Formula & Symmetry & Case & Functional & Remark & Result & experiment \\
\hline
Ag$_9$BS$_6$ & P1, no. 1 & neutral V$_{Ag}$ (site 9 of 9), 32-atom cell, chemical potentials of the pure elements & PBEsol & - & E$_{form}$ 0.27 eV & - \\
wurtzite GaAs & P63mc & Te substituting for Ga, 1 in 18 & HSEsol & doubtful & theoretical maximum bandgap in the neighbourhood of the Fermi energy 0.385 eV & undoped GaAs (cubic, F-43m): band gap 1.42 eV (direct) \\
BiInSb$_2$Se$_6$ & Cm, no. 8 & - & HSE06+D3 & - & volume per atom 27.4 Å³ per atom & - \\
Ba2Ga3Al4Ge & P-4m2 & Cu substituting for Ge, 1 in 4 & HSE06 & - & density of states within about 0.4 eV of the Fermi energy 0.223 states/eV per atom & - \\
ScTiCo$_2$ (110) & Fm$\bar{3}$m, no. 225 & 8.5 Å slab & r2SCAN & doubtful: it includes the strain energy of another functional's geometry & specific surface energy 2.02 J/m^2 & - \\
Ta$_6$PdRhPt$_4$ & I4/mmm, no. 139 & - & HSE06 & - & volume per atom 15.9 Å³ per atom & - \\
YbCuAs$_2$ (100) & P4/nmm, no. 129 & 9.7 Å slab & PBEsol & - & density of states within about 0.2 eV of the Fermi energy 1.363 states/eV per atom & - \\
CaRuSn & - & (100) film, ≈9-Å-thick layer, indices in the ordered crystal's lattice basis & HSE06 & - & density of states within about 0.2 eV of the Fermi energy 0.299 states/eV per atom & - \\
YRu$_6$P$_4$ & P$\bar{6}$m2, no. 187 & - & BLYP & doubtful: the average over energy may be far from the value at the Fermi level itself, and can even change the other way & density of states within about 0.4 eV of the Fermi energy 0.479 states/eV per atom & - \\
CaLa2O2 & I4/mmm & (101) surface, 12.0 Å film & PBEsol & - & specific surface energy 0.61 J/m^2 & - \\
SiBiTe$_3$ & - & sheet & PBEsol+D3(BJ) & - & E$_{vac}$ − E$_{VBM}$ 5.38 eV & - \\
MgLaPd (10$\bar{1}$0) & P$\bar{6}$2m, no. 189 & 19.8 Å slab & r2SCAN & - & avg. NN distance r$_{NN}$ 2.893 Å; film thickness t from the outermost nuclear positions 18.70 Å; shortest interatomic distance 2.708 Å & - \\